Simulation summary

formula, space group, functional, volume [Å³ per atom]
orthorhombic Ru3AuAl4, "Pmmm, No. 47", DFT-PBEsol, 14